DFT results

formula & symmetry & functional & result \\
\hline
CaScCr$_{2}$O$_{8}$ & I$\bar{4}$m2 & r²SCAN+U & Cr–O nearest-neighbor distance 1.63 angstrom; Sc–O nearest-neighbor distance 2.17 angstrom; Ca–O nearest-neighbor distance 2.28 angstrom \\
La$_{8}$GeAs$_{3}$Se$_{4}$ & R$\bar{3}$m & r²SCAN+rVV10 & La–Ge nearest-neighbor distance 3.03 angstrom; La–As nearest-neighbor distance 3.04 angstrom; La–Se nearest-neighbor distance 3.10 angstrom \\
C$_{14}$H$_{16}$N$_{2}$O$_{3}$S & Pc & r²SCAN+rVV10 & H–N nearest-neighbor distance 1.02 angstrom; C–H nearest-neighbor distance 1.08 angstrom; C–O nearest-neighbor distance 1.22 angstrom; C–N nearest-neighbor distance 1.29 angstrom; distance between nearest carbon atoms 1.35 angstrom; C–S nearest-neighbor distance 1.70 angstrom \\
La$_{3}$Ru$_{3}$Zn & P2$_{1}$/m & r²SCAN & Ru–Zn nearest-neighbor distance 2.60 angstrom; distance between nearest ruthenium atoms 2.62 angstrom; La–Ru nearest-neighbor distance 2.73 angstrom \\